Computed values

1. amorphous In-Ga-Zn oxide (In:Ga:Zn = 3:2:1), O atom (neighbours Ga at 1.93 Å (which has 5 O), Ga at 1.95 Å (5 O), In at 2.27 Å (6 O), In at 2.47 Å (6 O)), defect-free, quenched sample 7, 1 eV broadening, energy scale calibrated to ZnO's measured peak: r²SCAN with a full core hole (remark: not checked against measurements; a learned potential made the glass) peak absorption cross section at the oxygen K edge (1st peak out of 3) 1.10 Mb, absolute height of the 2nd of 3 peaks in the oxygen K-edge absorption spectrum 0.71 Mb, σ_peak (O K-edge XAS, peak 3 of 3) 0.90 Mb